V2Zn5Pt [C222, orthorhombic] by r2SCAN → volume per atom 14 Å³/atom
Ag4Sc [I4/m] by PBEsol → E_f -0.2 eV per atom
Ti2Mo2S5Te3 [P3m1, trigonal], +0.75% [1-100] uniaxial strain by optB86b-vdW → DOS near EF (about ±0.4 eV) 0.474 states/eV per atom
Cu2HgSiSTe2Se [Cm, monoclinic] by LDA → E_f -0.2 eV per atom
W3MoSe8 [P-6m2], -1.2% biaxial strain in the (0001) plane by rVV10 → volume per atom 21 Å³/atom
RbLiH2I4 [I222, orthorhombic] by PBEsol → compression modulus 10 GPa
AgAlSiSe4 [I-4, tetragonal] by MS-B86bl → conduction-band effective mass 0.22 mₑ
YNiGa [P-6m2, hexagonal] by HSE06 (remark: doubtful: it includes the strain energy of another functional's geometry) → E_f -0.6 eV per atom